crystal  case  functional  remark  log10 uptake rate ratio (bare Si to Al2O3) at 400 °C  log10 uptake rate ratio (bare Si to Al2O3) at 500 °C  log10 uptake rate ratio (bare Si to Al2O3) at 600 °C
adsorbate-free Si(100) with dimers buckled in a p(2×2) pattern relative to a-Al2O3 (OH coverage 7.2 nm⁻²)  initial uptake of SiH3Cl with no inhibitor, precursor partial pressure 10 Pa  transition-state theory on r2SCAN+rVV10 (no better than guessing on published processes)  this method missed its lab check on sticking probabilities; first steps on ideal surfaces, not a film's selectivity; one patch of a glass that a learned potential made; the slab has a lower form; this approach missed its lab check on selectivity; uptake on Al2O3 may be too high  0.6  0.6  0.2